Within DFT-r2SCAN, the (Zn_{Ga}–Si_{Ga}) defect complex in gallium mononitride (charge 0) (remark: such values missed their lab check, which had only other elements) is found to have an initial-state Ga 2p binding-energy shift from the perfect crystal (mean over 4 atoms 2.7 Å from the defect's centre) of 0.05 eV, an initial-state Ga 2p binding-energy shift from the perfect crystal (one atom 3.6 Å from the defect's centre) of -0.18 eV and an initial-state Ga 2p binding-energy shift from the perfect crystal (mean over 3 atoms 4.2 Å from the defect's centre) of 0.23 eV.

In on Ga's site next to Si on Ga's site in β-Ga2O3 [C2/m] (charge +1, on the Ga site with 6 O at 1.94 to 2.07 Å and the Ga site with 4 O at 1.84 to 1.87 Å) was studied in DFT-r2SCAN (remark: such values missed their lab check, which had only other elements), where its initial-state Ga 2p binding-energy shift from the perfect crystal (one atom 2.8 Å from the defect's centre, the lower in value of 2 sorts there) equals 0.46 eV, its initial-state Ga 2p binding-energy shift from the perfect crystal (one atom 2.8 Å from the defect's centre, the higher in value of 2 sorts there) equals 0.57 eV, its initial-state Ga 2p binding-energy shift from the perfect crystal (one atom 3.6 Å from the defect's centre) equals 0.52 eV, its initial-state Ga 2p binding-energy shift from the perfect crystal (one atom 3.9 Å from the defect's centre) equals 0.48 eV, its initial-state Ga 2p binding-energy shift from the perfect crystal (one atom 4.0 Å from the defect's centre) equals 0.53 eV and its initial-state Ga 2p binding-energy shift from the perfect crystal (one atom 4.2 Å from the defect's centre) equals 0.20 eV.

Within DFT-r2SCAN, the (V_{As}–Te_{As}) defect complex in CuAu-I ordered In0.5Ga0.5As [P-4m2] (In and Ga in alternate (001) planes (the real alloy is mostly random), charge +2) (remark: such values missed their lab check, which had only other elements; one k-point can split like atoms by about 0.3 eV) is found to have an initial-state Ga 2p binding-energy shift from the perfect crystal (one atom 4.9 Å from the defect's centre) of 0.84 eV.